According to r²SCAN+rVV10, a top Al atom (originally bonded to 6 F) carrying 1 acac (the surface has 1 F fewer) on 6-coordinate surface site on α-AlF3(01-12) (1.92 nm² cell) has a Bader charge of the Al atom of 2.66 e, a total Bader charge of the ligands of -0.81 e, an outward displacement of the Al atom of -0.07 Å, a length of the Al atom's shortest bond to the surface of 1.79 Å and a number of the Al atom's remaining bonds to the surface of 5.